RPBE run on θ-CuAl2 (space group I4/mcm), Sc on Cu's site (remark: not checked against measurements) finished: relaxation volume = 18.5 Å³, slope of the defect formation energy versus biaxial strain in the (001) plane (tensile positive) = -25 meV/%, dE_f/dε (uniaxial stress ∥ [100], tensile ε > 0) = -8 meV/%
HSE06 on r²SCAN+rVV10 geometries run on Ca-substituted m-phase ZrO₂ (P21/c) with a Ca cation fraction of 3.12% and a compensating O-vacancy fraction of 1.56%, on a (111) polar-phase template at +2% epitaxial strain, in its own energetically favored orientation, one Zr₃₁CaO₆₃ quasirandom configuration (remark: not checked against measurements) finished: E_HOMO − E_HOMO(polar Pca2_1 film), anion-aligned = -0.16 eV, ΔE_CBM vs polar Pca21 film (anion alignment) = -0.07 eV
r²SCAN run on ScAl intermetallic (space group Pm-3m, #221), V_Sc–O complex, 2 Al and 3 Sc around the oxygen atom (remark: rough, from a coarse k-mesh) finished: relaxation volume = -7.1 Å³
HSE06-D3(BJ)//r²SCAN+rVV10 run on amorphous HfO₂ with 6.7×10¹⁴ OH/cm², reaction O-H* + MoO2Cl2 → O-MoO2Cl* + HCl at a full inhibitor layer of butanethiol (bound by BuSH + OH* → C4H9S* + H2O; 3.3 per nm²), less one molecule per cell,, cell footprint 1.19 nm² (remark: not checked against measurements; one patch of a glass that a learned potential made) finished: transition-state level, with the zero of energy at the separated reactants = -0.83 eV, transition-state energy relative to the adsorbed state = 0.52 eV, ΔETS, inhibited minus uninhibited surface, each at its best site = 0.33 eV, reaction energy to the adsorbed products, relative to the separated reactants = -1.04 eV, ΔEr for non-interacting reactants going to non-interacting products = -0.60 eV
r²SCAN run on amorphous In-Ga-Zn oxide (In:Ga:Zn = 3:1:2), Zn atom (bonded to 4 O; 3.85 Å from the defect) at an O vacancy holding one H (charge +1; as H on metal; the missing O was bonded to 3 In and 1 Zn; nearest metals Zn at 1.7 Å, In at 2.2 Å, In at 2.5 Å, In at 2.6 Å and In at 3.4 Å) (remark: not checked against measurements; a learned potential made the glass; includes a lasting rearrangement of the glass; without the cell's charged background, about 0.2 eV higher per unit of positive charge; with the core hole its sign may differ) finished: initial-state Zn 1s core-level binding energy shift relative to the Zn average in the defect-free film = 0.43 eV, Zn 1s BE shift (initial state only, same atom, defective minus pristine) = 0.01 eV
r²SCAN + Landauer transport run on the Si-terminated fluorite NiSi2(111) / 3.2 O atoms per nm² / Si-terminated fluorite NiSi2(111) junction, listed from the bottom up, close-packed rows parallel, the two leads twinned (remark: this method missed its lab check on sharp joins of pure metals; an idealized interface) finished: specific resistance = 6.35 fΩ m², mean reflection coefficient for electrons = 78.4 %, Landauer G/A = 0.1235 ×10¹⁵ S/m²
harmonic transition-state theory on optB88-vdW//rev-vdW-DF2 run on the reaction SiH3SiH* → SiH3* + SiH* on Si-terminated IrSi(011) (axes b < a < c) (remark: the same calculation in rev-vdW-DF2 missed its lab check on barriers) finished: log10 kf(200 °C) in s⁻¹ = 4.7, log10 kf(300 °C) in s⁻¹ = 6.1, log10 kf(400 °C) in s⁻¹ = 7.0, log10 of the site-normalized backward rate constant in s⁻¹ at unit coverages, 300 °C = 0.7
harmonic transition-state theory on optB88-vdW//rev-vdW-DF2 run on decomposition of adsorbed CH₃N(C)CH₂ to adsorbed CH₃NC and adsorbed CH₂ on the Cu(111) surface (remark: the same calculation in rev-vdW-DF2 missed its lab check on barriers; a stray imaginary mode, so a lower structure may lie near) finished: log10 kf(200 °C) in s⁻¹ = 2.5, log10 kf(300 °C) in s⁻¹ = 4.4, log10 kf(400 °C) in s⁻¹ = 5.7, log10 of the site-normalized backward rate constant in s⁻¹ at unit coverages, 300 °C = 1.8